DFT results

1. cesium rubidium magnesium bromide (CsRb2MgBr5) (Immm, orthorhombic), +1.5% biaxial strain in the (100) plane, other dimensions held: r2SCAN+D3(BJ) min. optical phonon freq. at Γ (imag. as negative) 40.15 cm⁻¹, one-third of the trace of the high-frequency dielectric tensor 2.649, long-wavelength index of refraction (isotropic average) 1.628
2. mercury hafnium bromide (HgHfBr6) (R-3, rhombohedral): LDA (remark: doubtful: it includes the strain energy of another functional's geometry) E_form -1.32 eV atom⁻¹
3. Cs2SiAsP (Ima2, orthorhombic): r2SCAN+D4 one-third of the trace of the high-frequency dielectric tensor 5.288, long-wavelength index of refraction (isotropic average) 2.300
4. barium iridium oxide (Ba2IrO3) (Immm, orthorhombic): PBEsol (remark: without LO-TO splitting) maximum zone-center phonon frequency (no LO-TO splitting) 730 cm⁻¹
5. LaTa2Ru3 (P4/mmm): LAK E_form -0.44 eV atom⁻¹
6. Mo2SSeTe2 (P3m1, trigonal): N12-SX calculated VBM–CBM gap 0.35 eV
7. Sr3Ca3GeO8 (C2/m, monoclinic), -3% biaxial strain in the (001) plane: r2SCAN+D3(BJ) V/N 14.5 Å³ per atom
8. BaSeBr (Immm, orthorhombic): PBEsol (remark: without LO-TO splitting) maximum zone-center phonon frequency (no LO-TO splitting) 272 cm⁻¹
9. calcium iridium rhodium oxide (CaIrRhO6) (P312, trigonal), on the lattice of BaIrRhO6: PBEsol+SOC (remark: doubtful) calculated VBM–CBM gap 0.00 eV
10. GeSiCSn (Cc, monoclinic): HISS calculated direct band gap 0.751 eV
11. 6H-Ba3SrTa2O9: HSE06 calculated VBM–CBM gap 5.72 eV
12. Sr2In intermetallic (I4/mmm, tetragonal): optB88-vdW V/N 40.4 Å³ per atom
13. Co2NiSi3P6 (C2, monoclinic), -2.4% biaxial strain in the (010) plane: HSE06 energy difference ΔE with respect to the unstrained lattice 9.356 meV atom⁻¹, mean biaxial stress (tension positive) -3.789 GPa
14. HfZrPd4 intermetallic (F-43m, cubic): vdW-DF calculated VBM–CBM gap 0.00 eV
15. ZrMo2SiC4 (P3m1, trigonal), +0.5% biaxial strain in the (10-10) plane: r2SCAN-L DOS within ~0.2 eV of EF 0.340 states/eV per atom
16. InAl2P2Sb (P3m1), +3.6% biaxial strain in the (0001) plane, other dimensions held: HSE06 calculated VBM–CBM gap 0.24 eV
17. PtAu4 intermetallic (I4/m, tetragonal), -1.5% biaxial strain in the (100) plane: PET-OMAD-S (machine-learned potential) V/N 16.4 Å³ per atom
18. Ca3Ga3Si2TaO14 (P321, trigonal): r2SCAN calculated direct band gap 4.852 eV
19. Ta2SiGe (P2/m, monoclinic): r2SCAN+SOC V/N 16.1 Å³ per atom
20. Ni6Ga4AlIn (I4/mmm): PET-OMat-S (machine-learned potential) V/N 12.9 Å³ per atom
21. CdIn2GeSbAs3 (Cm, monoclinic), -0.75% uniaxial strain along [010]: HSE06 calculated VBM–CBM gap 0.31 eV
22. Cu2AlBS4 (I-4, tetragonal), -0.8% biaxial strain in the (001) plane: HSE06 out-of-plane strain ε⊥ for the (001) orientation 0.858 %
23. Sr2CuRuFe2Si4 (C222, orthorhombic): MACE-MPA-0 (machine-learned potential) (remark: without LO-TO splitting) maximum zone-center phonon frequency (no LO-TO splitting) 339 cm⁻¹
24. Ba2CN2Cl2 (C2/m, monoclinic): SG4 electron band mass 0.49 m0